First-principles data

r²SCAN run on Ba₂AgZn₆Al in C2/m finished: colour CIELAB (L*) = 83, colour CIELAB (a*) = 4, colour CIELAB (b*) = 5, colour CIELAB (C*) = 6
r²SCAN run on CaNbRu₂ in P4/mmm finished: colour CIELAB (L*) = 79, colour CIELAB (a*) = -6, colour CIELAB (b*) = 6, colour CIELAB (C*) = 9
r²SCAN run on Hf₃FeRu₄ in P4/mmm finished: colour CIELAB (L*) = 78, colour CIELAB (a*) = 0.00, colour CIELAB (b*) = 3, colour CIELAB (C*) = 3
r²SCAN run on LaY₃Al₈ in P3m1 finished: colour CIELAB (L*) = 81, colour CIELAB (a*) = 0.00, colour CIELAB (b*) = 0.00, colour CIELAB (C*) = 0.00